| compound | system | functional | remark | result |
|---|---|---|---|---|
| 0.25 ML O(fcc)/Pt(111)-(2×2) | surface O atom (bonded to H and Pt; 0.9 Å above the adsorbate-free surface's top heavy atom) beside the adsorbed product of the step Pt(MeCp)Me3 → C9H15Pt* + H* (Pt(MeCp)Me3 dissociates at a C-H bond of the ring's methyl), at a coverage of 0.94/nm² | r2SCAN+rVV10 | the program warned about the relaxation's electronic state; the product may have lower forms | O–H bond length 0.97 Å; O–Pt bond length 2.00 Å |
| hydroxyl-covered m-HfO₂(-111) with terminal OH at 2.3/nm², bridging OH at 2.3/nm² and H₂O at 2.3/nm² | surface O atom (bonded to H and 3 Hf; donating an H bond to O; 1.5 Å below the adsorbate-free surface's top heavy atom) beside reacted acetylacetone (enol) (split into C5H7O2 (on Hf) and H (on O)), at a coverage of 0.76/nm² | r2SCAN+rVV10 | other products may be lower | O–H bond length 0.99 Å; minimum bond distance r_min(O–Hf) 2.24 Å; max. O-Hf bond distance 2.37 Å; hydrogen-bond distance from the donated H to the O acceptor 1.83 Å |
| OH-terminated 4H-SiC(0001) (one OH per surface Si atom) | surface O atom (bonded to H and Si, and to Al of the adsorbate; donating an H bond to O; 0.1 Å above the adsorbate-free surface's top heavy atom) beside intact adsorbed AlMe2(OiPr), at a coverage of 1.02/nm² | r2SCAN+rVV10 | an idealized termination | O–H bond length 1.01 Å; O–Si bond length 1.72 Å; r(O_surf–Al_ads) 1.93 Å; hydrogen-bond distance from the donated H to the O acceptor 1.64 Å |